Simulation summary

interstitial F at the Σ5 (310)[001] symmetric tilt grain boundary in CsCl-type IrAl, one solute atom per 0.85 nm² / r²SCAN (remark: not checked against measurements) / segregation energy from an interstitial site in bulk IrAl (negative if bound) (most stable site) -4.06 eV